DFT results

BaHfBi2 (R-3m), +1% biaxial strain in the (0001) plane by r2SCAN meta-GGA => electronic density of states near the Fermi level (within about 0.2 eV) 0.178 states/eV per atom, mean magnitude of the group velocity on the Fermi surface 5.331 10⁵ m/s, strain energy 1.463 meV atom⁻¹, mean biaxial stress (tension positive) 0.695 GPa
YCoC$_2$ (Amm2, #38) by DFT-LDA => V/N 11.4 Å³ per atom
HfSn$_2$S$_5$Se (P3m1, #156) by HSE06+D3(BJ) => computed smallest direct gap 1.989 eV, orientationally averaged effective hole mass (harmonic average) 0.578 m_e
ordered K$_3$AuSe$_{0.5}$S$_{1.5}$ (R3, #146) by DFT (PBEsol) => V/N 31.7 Å³ per atom
MgBiS2I (C2/m) by HSE06 hybrid DFT => m$_e$* 0.37 m_e
ZrPt2S2Te4 (P3m1), +2.25% biaxial strain in the (0001) plane by r2SCAN+rVV10 => lowest optical-branch frequency at the BZ center (negative for an imaginary mode) 25.18 cm^-1
CoGe$_2$Al$_6$ (P$\bar{6}$2m, #189) by DFT (PBEsol) => room-temperature resistivity 13.1 μΩ-cm
ZrNi5 (Cmmm) by MACE-MPA-0 (machine-learned potential) => lowest optical-branch frequency at the BZ center (negative for an imaginary mode) 122.8 cm^-1